Computed values

Calculations on a monoclinic In$_3$Se$_2$S$_2$(110) slab (C2/m) (3.7 Å thin film) with DFT (r2SCAN) yield a DOS near E$_F$ (about ±0.2 eV) of 0.672 states/eV per atom. With HISS, we obtain for monoclinic K$_6$H$_4$ClF (C2/m) an average volume per atom of 23.5 Å³/atom. With DFT (r2SCAN), we obtain for SnSi5C6 (P-4m2) a cell length a of 3.154 Å and a lattice constant c of 13.47 Å. Calculations on a neutral Ba vacancy (site 1 of 4) in Ba8SrPt4 (P-1) (26-atom cell, from the pure elements) with DFT (r2SCAN) yield an energy of formation of 2.50 eV. With optB88-vdW, we obtain for a Nb$_{\mathrm{i}}^{0}$ center in trigonal K$_2$NbCl$_6$ (potassium hexachloroniobate(IV)) (P-3m1) (27-atom supercell) a DOS near E$_F$ (about ±0.4 eV) of 0.569 states/eV per atom. Calculations on a Vac$_{\mathrm{Pd}}^{0}$ center in tetragonal Ga$_2$ZnPdSr (I-4m2) (25-atom supercell) with vdW-DF2 yield a DOS near E$_F$ (about ±0.4 eV) of 0.500 states/eV per atom. With DFT (LDA), we obtain for TaWV2Se8 (Imm2) a DOS near E$_F$ (about ±0.4 eV) of 0.621 states/eV per atom, a spin polarization ratio near the Fermi energy of -2.81 % and a largest on-site spin moment of 0.388 μ_B. Calculations on a (010)-cut slab of PdAg$_2$F$_4$ (slab thickness of about 9 Å, indexed in the ordered cell, F atoms nearest the surface replaced with H) with PBEsol+DMFT yield a maximum dynamically screened moment of a d shell in the paramagnetic state of 0.018 μ_B and a largest instantaneous d-electron local moment of 0.887 μ_B. Calculations on a Vac$_{\mathrm{Ge}}^{0}$ center in tetragonal IrRuBaGe$_2$ (I-4m2) (25-atom supercell) with DFT (r2SCAN) yield a DOS near E$_F$ (about ±0.4 eV) of 0.469 states/eV per atom. With GW (G₀W₀@r2SCAN), we obtain for a Pt$_{\mathrm{Ag}}$ center (site 1 of 2) in monoclinic Ag$_2$SiS$_3$ (Cc) (1/12 substitution) (remark: doubtful) a computed widest band gap in the vicinity of the Fermi level of 1.140 eV and a computed highest occupied to lowest unoccupied eigenvalue gap of 1.140 eV. With DFT (PBEsol), we obtain for an orthorhombic Li$_2$Rb$_3$I$_5$(010) slab (Immm) (12.2 Å thin film) an ionization potential of 5.34 eV. With DFT (PBEsol), we obtain for orthorhombic Mg$_2$Ba$_2$AsPO (Cmcm) an average volume per atom of 22.5 Å³/atom. With r2SCAN+D3(BJ), we obtain for Li substituting for Ag (next to 8 Ag and 4 Ga) in Ag6GaAl (P4/mmm) (1 in 24) a substitution energy of -0.68 eV. With PBEsol+DMFT, we obtain for cubic RhRuZrHf (F-43m) a maximum dynamically screened moment of a d shell in the paramagnetic state of 0.111 μ_B and a largest instantaneous d-electron local moment of 1.475 μ_B. Calculations on orthorhombic NiFe$_5$Hf$_6$ (Immm) with DFT (r2SCAN) yield a Debye temperature from elastic wave velocities of 335.8 K. Calculations on the (100) surface of UVC2 (Pnma) (11.0 Å film) with DFT (r2SCAN) yield a DOS near E$_F$ (about ±0.2 eV) of 0.700 states/eV per atom and a spin polarization ratio near the Fermi energy of 34.04 %. Calculations on a Vac$_{\mathrm{Mo}}^{0}$ center (next to 11 Al and 1 Ti) in monoclinic Al$_8$Mo$_2$Ti (Cm) (33-atom supercell) with sX-LDA yield a DOS near E$_F$ (about ±0.4 eV) of 0.343 states/eV per atom. With DFT (LDA), we obtain for HgZn2S2Se (R3m) (remark: doubtful: it includes the strain energy of another functional's geometry) a formation enthalpy of -0.55 eV per atom. Calculations on a Vac$_{\mathrm{As}}^{0}$ center (site 3 of 3) in monoclinic Ga$_2$In$_5$P$_4$As$_3$ (Cm) (pure-element reservoirs, 42-atom supercell) with DFT (PBEsol) (remark: doubtful) yield an energy of formation of 2.03 eV. Calculations on a tetragonal RuMo$_2$V$_3$(110) slab (P4/mmm) (6.4 Å thin film) with r2SCAN+SOC yield a DOS near E$_F$ (about ±0.2 eV) of 1.045 states/eV per atom. Calculations on an Au$_{\mathrm{Rh}}$ center in tetragonal Pt$_3$Rh (I4/mmm) (1/8 substitution) with DFT (PBEsol) yield a DOS near E$_F$ (about ±0.4 eV) of 1.556 states/eV per atom. Calculations on a Nb$_{\mathrm{W}}$ center (next to 6 Te) in trigonal W$_2$STe$_3$ (P-3m1) (8.33% Nb doping) with DFT (LDA) (remark: doubtful) yield a total spin moment per cell of 0.000 μ_B and a largest on-site spin moment of 0.000 μ_B. With DFT (PBEsol), we obtain for triclinic Sn$_4$Ir$_3$ (P-1) an average volume per atom of 19.8 Å³/atom. With HSE12s, we obtain for an orthorhombic NbTaHf$_2$O$_8$(010) slab (Cmm2) (10.2 Å thin film) (remark: doubtful: a label or description may not fit the structure that was computed) a DOS near E$_F$ (about ±0.2 eV) of 0.284 states/eV per atom. Calculations on a half-Heusler NiScSb(110) slab (10.7 Å thin film) with hybrid DFT (HSE06) yield a computed lowest direct bandgap of 0.441 eV. With TM, we obtain for a Ge$_{\mathrm{P}}$ center (site 4 of 6) in trigonal AlB$_2$P$_3$ (P3m1) (1/18 substitution) (remark: doubtful: it includes the strain energy of another functional's geometry) a substitution energy of 1.65 eV. With PET-OMat-S (machine-learned potential), we obtain for tetragonal InAgBa$_4$ (P4/mmm) a B$_0$ of 14 GPa. With TM, we obtain for orthorhombic BiLa$_4$Mg$_4$Sb$_3$O$_2$ (Amm2) (remark: doubtful: it includes the strain energy of another functional's geometry) an energy relative to the composition-weighted average of Mg$_2$La$_2$Sb$_2$O and Mg$_2$La$_2$Bi$_2$O in their I4/mmm forms of 1.428 meV atom⁻¹. Calculations on a Vac$_{\mathrm{Mg}}^{0}$ center (12-fold site) in monoclinic Al$_4$Mg$_8$Ca (C2/m) (26-atom supercell) with hybrid DFT (HSE06) yield a DOS near E$_F$ (about ±0.4 eV) of 0.355 states/eV per atom. With DFT (LDA), we obtain for a monoclinic KCl$_2$(010) slab (C2/m) (4.3 Å thin film) (remark: doubtful: it includes the strain energy of another functional's geometry) a surface energy σ of 0.26 J/m^2. With hybrid DFT (HSE06), we obtain for v_O^× (next to 1 Ge) in monoclinic LaAlGeO5 (C2/c) (48-atom supercell, referenced to the pure elements) (remark: doubtful: it includes the strain energy of another functional's geometry) an energy of formation of 3.60 eV. With DFT (r2SCAN), we obtain for SnGeSeTe (R3m) a cell length a of 4.206 Å, a lattice constant c of 22.06 Å, a density of 5.866 g/cc, an avg. NN distance r$_{NN}$ of 2.828 Å and a shortest interatomic distance d$_{min}$ of 2.824 Å.